When a regular Si-Si bond with added NH near the interface of nitrided SiO2 on Si(001) (depth in Si = 1.2 Å, relative to interface 1) is calculated with TASK (remark: one site in one model; shallow levels aren't counted; a lower structure may be missing), the stable charge q for EV ≤ EF ≤ EC of Si is 0.00 e.